Calculated properties

CaInI₃ (calcium indium iodide) (Cmcm, no. 63) / GGA-PBEsol / atomic volume: 37.6 Å3/atom
ordered Mg₀.₅Cd₀.₅S (P4/mmm, no. 123) / optB88-vdW / atomic volume: 19.8 Å3/atom
intermetallic Pd₆CuAu₂Zn₃ (Cmmm, no. 65), under 10 GPa / vdW-DF2 / atomic volume: 15.5 Å3/atom
VCrPt4 (Pmmm) / GGA-PBEsol / atomic volume: 14.0 Å3/atom